With PBEsol with the coupling to phonons, we obtain for NbCuSi (space group P4/nmm) a Sommerfeld coefficient of 1.31 mJ/(mol K²).
With PBEsol with the coupling to phonons, we obtain for SrCa3Cu (space group P21/m) a Sommerfeld coefficient of 13.42 mJ/(mol K²).
With PBEsol with the coupling to phonons, we obtain for Al5Si (space group P4/mmm) a Sommerfeld coefficient of 9.89 mJ/(mol K²).
With PBEsol with the coupling to phonons, we obtain for Lu5SbTe5 (space group C2/m) a Sommerfeld coefficient of 9.79 mJ/(mol K²).
With PBEsol with the coupling to phonons, we obtain for MgSc2S3 (space group P-3m1) a Sommerfeld coefficient of 8.76 mJ/(mol K²).
With PBEsol with the coupling to phonons, we obtain for KBa2Nb3O9 (space group P-3m1) a Sommerfeld coefficient of 7.97 mJ/(mol K²).
Calculations on Zr2Te3 (space group R-3) with PBEsol with the coupling to phonons yield a Sommerfeld coefficient of 8.03 mJ/(mol K²).
Calculations on TiCu5 (space group F-43m) with PBEsol with the coupling to phonons yield a Sommerfeld coefficient of 28.53 mJ/(mol K²).
With PBEsol with the coupling to phonons, we obtain for anti-CdI2-type Ti2O a Sommerfeld coefficient of 3.05 mJ/(mol K²).
With PBEsol with the coupling to phonons, we obtain for Th2AsTe (space group R-3m) a Sommerfeld coefficient of 9.41 mJ/(mol K²).
With PBEsol with the coupling to phonons, we obtain for ZrTiN2 (space group R-3m) a Sommerfeld coefficient of 6.02 mJ/(mol K²).
Calculations on Ca2Rh3Ge (space group R-3m) with PBEsol with the coupling to phonons yield a Sommerfeld coefficient of 9.61 mJ/(mol K²).
With PBEsol with the coupling to phonons, we obtain for ScHfN2 (space group R-3m) a Sommerfeld coefficient of 2.91 mJ/(mol K²).
Calculations on Nb4SiC2 (space group Cmcm) with PBEsol with the coupling to phonons yield a Sommerfeld coefficient of 9.13 mJ/(mol K²).
With PBEsol with the coupling to phonons, we obtain for Ba3Nb2S7 (space group I4/mmm) a Sommerfeld coefficient of 8.00 mJ/(mol K²).